Simulation summary

Task: estimate the r2SCAN meta-GGA result for a substitutional molybdenum impurity at the gallium site (MoGa) in Ga3AlP4 (P-43m) (alloy with ordered site occupancies).
Answer: nearest-neighbour Mo–P distance, charge state +1 2.39 Å, off-center displacement of Mo (charge state +1) 0.01 Å, nearest-neighbour Mo–P distance, charge state 0 2.37 Å, off-center displacement of Mo (charge state 0) 0.01 Å, nearest-neighbour Mo–P distance, charge state -1 2.35 Å and off-center displacement of Mo (charge state -1) 0.01 Å